First-principles data

Crystal & Symmetry & System & Method & Remark & Result \\
\hline
the reaction CH3N(C)CHCN(CH)CH3* → CH3N(C)CHCN(C)CH3* + H* on Co(0001) & - & - & r²SCAN+rVV10//rev-vdW-DF2 & the same calculation in rev-vdW-DF2 missed its lab check & E$_a$ from the adsorbed reactant 0.51 eV \\
hexagonal tantalum(III) nitride & P$\bar{6}$m2 & dissolved Ni, rich limits set by the pure elements or spontaneous vacancies, ignoring other compounds & PBEsol on r²SCAN geometries & the same calculation in r2SCAN missed its lab check; may not be converged with the cell's size; this route is in doubt & equilibrium E$_a$ for N-vacancy-assisted diffusion from the ground-state site, Ta-rich 6.01 eV; N-rich equilibrium activation enthalpy of diffusion via V_N, with its most stable site as the zero of energy 14.01 eV \\
bare Si(100), with buckled dimers (p(2×2)) & - & band of the antisymmetric C-H stretch of CH3 bonded to N (the lower in wavenumber of 2 such; one mode per cell) at the reacting site after the step Hf(NEtMe)4 → Hf(NEtMe)3* + NEtMe*, 1.2 nm² cell & r²SCAN+rVV10 & the product may have lower forms & mean internuclear distance r of the bonds taking part in the stretch 1.101 Å; interatomic force constant along the bond axis, from the Cartesian Hessian 27.9 eV/Å² \\
dissociative electron attachment to gas-phase NbO(NH$_2$)$_2$ yielding Nb(NH$_2$)$_2$⁻ + O & - & - & B2GP-PLYP-D3(BJ)//ωB97X-D3(BJ) & not checked against measurements; spin-contaminated & thermochemical reaction threshold ΔE(0 K) 7.68 eV \\
step NH$_3$* + O* → NH$_2$* + OH* on Ru(0001) with a preadsorbed O coverage of 5.9 nm⁻² & - & 1.02 nm² cell & RPBE//rev-vdW-DF2 & - & E$_{act}$ vs. separately adsorbed reactants 1.31 eV; reverse reaction barrier with respect to separately adsorbed products 0.42 eV; transition-state energy relative to that on the clean surface, both referenced to the gas phase 0.56 eV \\
the reaction SiH2CH3* → CH3* + SiH2* on Ni/Si-terminated NiSi(111) & - & - & harmonic transition-state theory on rev-vdW-DF2 & this method missed its lab check on barriers & log10 of the forward rate constant in s⁻¹ at 200 °C 3.2; log10 of the forward rate constant in s⁻¹ at 300 °C 4.8; log10 of the forward rate constant in s⁻¹ at 400 °C 5.9; log10 of the backward rate constant in site⁻¹ s⁻¹ at 300 °C and unit coverages 1.2 \\
bare Cu(111) slab & - & reaction Hf(NMe2)4 → C8H23HfN4* + H* (by C-H scission; Hf(NMe2)4 = tetrakis(dimethylamido)hafnium) at a full inhibitor layer of 1,3-dimethylimidazol-2-ylidene (bound by IMe → C5H7N2* + ½ H2; 3.4 per nm²), less one molecule per cell,, 1.48 nm² cell & rev-vdW-DF2//r²SCAN+rVV10 & not checked against measurements; a product has no bond to the surface, and might desorb; the inhibitors move aside, over an unknown barrier & E(adsorbed products) − E(separated reactants) 0.61 eV \\
amorphous 1:3:2 indium-gallium-zinc oxide & - & O atom (neighbours Ga at 1.86 Å (which has 4 O), Zn at 1.97 Å (4 O), In at 2.14 Å (5 O); 2.59 Å from the defect) at an O vacancy holding two H (charge 0; as two H on metals; the missing O was bonded to 1 In, 1 Ga and 2 Zn; nearest metals Zn at 1.7 Å, Ga at 1.9 Å, Zn at 2.3 Å, In at 2.4 Å and Zn at 3.5 Å) & r²SCAN & not checked against measurements; a learned potential made the glass; with the core hole its sign may differ & O 1s XPS binding energy shift (initial-state approximation) referenced to the mean of all O sites in the defect-free film -0.03 eV; initial-state oxygen 1s core-electron binding energy minus that of the same atom without the defect 0.42 eV \\